Task: estimate the hybrid DFT (HSE06) result for H interstitial in amorphous InGaZnO4 (mean over sites) (remark: a learned potential made the glass; not checked against measurements; in r2SCAN it would probably ionise first at some sites).
Answer: lowest barrier for a single H hop between metal atoms, charge state -1 0.80 eV